Computed values

1. Li4TcH5 (I4/m, No. 87): r²SCAN valence-band separation Ev1 − Ev2 0.00 eV
2. YPtSi (I4_1md, No. 109): r²SCAN average QTAIM charge of Y 1.85 e, average QTAIM charge of Pt -2.22 e, average QTAIM charge of Si 0.37 e
3. Sr2Ca6Pd (Fm-3m, No. 225): r²SCAN CIELAB lightness 88, a* -3, yellowness (b*) 11, C* 11
4. Ba2MnSnTe5 (Cmc21): r2SCAN+rVV10 average Bader volume of Ba 28.4 Å3, average Bader volume of Mn 16.4 Å3, average Bader volume of Sn 25.2 Å3, average Bader volume of Te 44.1 Å3